* Mo3NiRu6 [P3m1], +0.5% [1-100] uniaxial strain: GGA-PBEsol calculated band gap 0.00 eV
* O8Ru3W [P2/m], (001)-plane biaxial strain: +4.5%: r²SCAN calculated band gap 0.00 eV